| compound | space group | case | method | remark | result |
|---|---|---|---|---|---|
| MoBr3 | P63/mcm | at 600 K | r2SCAN+U+rVV10 | - | median mean free path of heat carriers 8.1 nm; median v_g (heat carriers) 2.3 km s⁻¹; κ-weighted median phonon relaxation time 3.7 ps |
| Cs2AgF4 | Cmce | - | r2SCAN and HSE06 | - | ε_s 7.0 |
| Zr2AlC | R-3m | - | r2SCAN | - | phonon energy ħω below which 50% of the resistivity ρ(77 K) arises 9.3 meV |
| Ag3NSeO3 | R3c | holes | HSE06+SOC | - | Seebeck coefficient α for a doping density of 1e+18/cm³ at 600 K 762 μV/K; Seebeck coefficient α for a doping density of 1e+19/cm³ at 600 K 564 μV/K; Seebeck coefficient α for a doping density of 1e+20/cm³ at 600 K 366 μV/K; Seebeck coefficient α for a doping density of 1e+21/cm³ at 600 K 171 μV/K |
| ThCr2Si2-type BaZn2As2 | - | - | r2SCAN+SOC | The undoped crystal's own electrons and holes change the coefficient by 10 μV/K or more up to 10¹⁹ per cm³ at 300 K, up to 10²⁰ at 600 K and up to 10²⁰ at 900 K, and the second set's often at heavier doping and lower temperature too. Those values, of which some even have their sign reversed, hang on the overlap, and on giving electrons and holes the same relaxation time. r2SCAN can close a real gap. HSE06 gives these bands a gap of 0.27 eV | undoped electrical conductivity over relaxation time along the a axis at room temperature 0.99 ×10¹⁸ per Ω m s; undoped electrical conductivity over relaxation time along the a axis at 600 K 2.6 ×10¹⁸ per Ω m s; undoped electrical conductivity over relaxation time along the a axis at 900 K 5.0 ×10¹⁸ per Ω m s; undoped electrical conductivity over relaxation time along the c axis at room temperature 1.1 ×10¹⁸ per Ω m s; undoped electrical conductivity over relaxation time along the c axis at 600 K 2.4 ×10¹⁸ per Ω m s; undoped electrical conductivity over relaxation time along the c axis at 900 K 3.7 ×10¹⁸ per Ω m s |
| AgBi4F13 | I-4 | - | r2SCAN | - | ε_s 30.9 |
| MgTa2O6 | P42/mnm | electrons | HSE06+SOC | - | Seebeck coefficient α for a doping density of 1e+18/cm³ at room temperature -668 μV/K; Seebeck coefficient α for a doping density of 1e+19/cm³ at room temperature -470 μV/K; Seebeck coefficient α for a doping density of 1e+20/cm³ at room temperature -272 μV/K; Seebeck coefficient α for a doping density of 1e+21/cm³ at room temperature -85 μV/K |
| BaSrMgTeO6 | F-43m | - | r2SCAN | - | maximum squared thickness-shear coupling factor 0.6 %; highest e_31,f under substrate clamping 0.30 C/m2; max. energy harvesting FoM 0.6 GPa |
| delta′-SrSiO3 | P21/c | holes | r2SCAN+SOC | The holes are so heavy that they may hop rather than move in bands, which the calculation assumes | Seebeck coefficient α for a doping density of 1e+18/cm³ at 900 K 795 μV/K; Seebeck coefficient α for a doping density of 1e+19/cm³ at 900 K 597 μV/K; Seebeck coefficient α for a doping density of 1e+20/cm³ at 900 K 398 μV/K; Seebeck coefficient α for a doping density of 1e+21/cm³ at 900 K 195 μV/K |
| NiRhTaO6 | P42nm | - | r2SCAN+U | - | F_vib(50 K) 69 meV per atom; F_vib(100 K) 68 meV per atom; F_vib(200 K) 60 meV per atom; F_vib(298 K) 45 meV per atom; F_vib(600 K) -37 meV per atom; F_vib(1000 K) -201 meV per atom |
| Mn3PS8 | R-3m | - | r2SCAN+rVV10 | - | volume per atom 18.3 Å^3/atom |
| TaSiAs | P4/nmm | holes | HSE06+SOC | - | Seebeck coefficient α for a doping density of 1e+18/cm³ at room temperature 7 μV/K; Seebeck coefficient α for a doping density of 1e+19/cm³ at room temperature 7 μV/K; Seebeck coefficient α for a doping density of 1e+20/cm³ at room temperature 8 μV/K; Seebeck coefficient α for a doping density of 1e+21/cm³ at room temperature 9 μV/K |
| Sr2GaGeN | P21/m | at 300 K | r2SCAN | - | median mean free path of heat carriers 31 nm; median v_g (heat carriers) 2.4 km s⁻¹; κ-weighted median phonon relaxation time 12 ps |
| Na2PdSe2 | Cmc21 | holes | HSE06+SOC | - | maximum power factor divided by relaxation time at room temperature 9.9 ×10¹⁰ W/(m K² s); maximum power factor divided by relaxation time at 600 K 25 ×10¹⁰ W/(m K² s); maximum power factor divided by relaxation time at 900 K 42 ×10¹⁰ W/(m K² s) |
| Sr3CoRuO6 | C2/c | at 600 K | r2SCAN+U | - | a-axis lattice thermal conductivity 2.0 W m-1 K-1; κ_lat (b axis) 1.6 W m-1 K-1; lattice thermal conductivity κ_l in the c direction 1.6 W m-1 K-1 |
| BaMn2As2 | I4/mmm | at 600 K | r2SCAN | - | wavenumber below which vibrational modes carry 50% of the heat current 55 1/cm; wavenumber below which vibrational modes carry 90% of the heat current 155 1/cm |
| BiGa2S4 | P4/nnc | at 600 K | r2SCAN | - | wavenumber below which vibrational modes carry 50% of the heat current 32 1/cm; wavenumber below which vibrational modes carry 90% of the heat current 105 1/cm |
| GaSiO3 | P-31m | - | r2SCAN | - | distance between the nearest silicon and oxygen atoms 1.77 Å; distance between the nearest gallium and oxygen atoms 1.91 Å |
| TlScTe2 | R-3m | - | r2SCAN+rVV10 | - | DOS-weighted average phonon frequency ω_av 101 1/cm; Debye temperature from the mean phonon frequency 193 K; width of the widest forbidden frequency range between phonon bands 31 1/cm; ZPE 18.7 meV per atom; specific heat at constant volume at 298 K 0.193 kJ/(kg K) |
| Mg2AsPO7 | Cm | electrons | HSE06+SOC | - | maximum power factor divided by relaxation time at room temperature 2.9 ×10¹⁰ W/(m K² s); maximum power factor divided by relaxation time at 600 K 7.9 ×10¹⁰ W/(m K² s); maximum power factor divided by relaxation time at 900 K 14 ×10¹⁰ W/(m K² s) |
| GaNbO4 | Pnc2 | holes | r2SCAN+SOC | - | Seebeck coefficient α for a doping density of 1e+18/cm³ at room temperature 689 μV/K; Seebeck coefficient α for a doping density of 1e+19/cm³ at room temperature 490 μV/K; Seebeck coefficient α for a doping density of 1e+20/cm³ at room temperature 292 μV/K; Seebeck coefficient α for a doping density of 1e+21/cm³ at room temperature 101 μV/K |
| ZrCoSi | Pnma | - | r2SCAN | - | mean linear expansion coefficient α at 1000 K 8.3 ppm/K; mean linear expansion coefficient α at 1300 K 8.2 ppm/K |
| Zn2Sn2SbP3 | C2 | - | HSE06+SOC | - | Seebeck coefficient at zero doping and T = 600 K -376 μV/K; Seebeck coefficient at zero doping and T = 900 K -229 μV/K |
| CaSn(CO3)2 | R-3 | - | r2SCAN | - | calculated minimum direct band gap 4.03 eV; calculated band-gap energy (incl. SOC) 3.92 eV |
| Sm4N2S3 | C2/m | - | r2SCAN | - | samarium phonon band centre 128 1/cm; nitrogen phonon band centre 463 1/cm; sulfur phonon band centre 220 1/cm |
| Sc2O2Se | P63/mmc | - | r2SCAN+SOC | - | intrinsic carrier concentration at 900 K 2.5e+16 cm⁻³ |
| Li2TaO3 | C2/m | holes | HSE06+SOC | - | Seebeck coefficient α for a doping density of 1e+18/cm³ at 600 K 692 μV/K; Seebeck coefficient α for a doping density of 1e+19/cm³ at 600 K 494 μV/K; Seebeck coefficient α for a doping density of 1e+20/cm³ at 600 K 300 μV/K; Seebeck coefficient α for a doping density of 1e+21/cm³ at 600 K 129 μV/K |
| InGa3O6 | P-1 | - | HSE06 | - | ion-clamped dielectric constant 3.64; refractive index (RI) 1.91; refractive index anisotropy (Δn) 0.055; reflectivity below the band gap 0.097; electronic dipole polarizability 12.7 Å³ per formula unit |
| Au3InTiTe4 | P-43m | - | r2SCAN and r2SCAN+rVV10 | signs depend on the cell's orientation | lattice contribution to the linear electro-optic coefficient r41 -2.63 pm/V |
| BaPdAs2 | Cmcm | - | HSE06+SOC | - | thermoelectric power of the undoped crystal at room temperature with density-of-states scattering -7 μV/K; thermoelectric power of the undoped crystal at 600 K with density-of-states scattering -16 μV/K; thermoelectric power of the undoped crystal at 900 K with density-of-states scattering -19 μV/K |
| CuMg2InS4 | I-42m | at 300 K | r2SCAN | - | wavenumber below which vibrational modes carry 50% of the heat current 41 1/cm; wavenumber below which vibrational modes carry 90% of the heat current 118 1/cm |
| WMoSe4 | P-6m2 | - | r2SCAN | - | ordinary index of refraction n_o (E ⊥ c) 3.897; refractive index n_c (E ∥ c) 2.557 |